DFT results

At the r2SCAN+U level, Ni$_3$MnFe$_2$O$_8$ (Imma, no. 74) shows a maximum atomic magnetic moment μ$_{max}$ of 3.69 μB, a μ_0M_s of 0.00 T and an E(lowest non-FM order) − E(FM) of -128 meV per magnetic atom.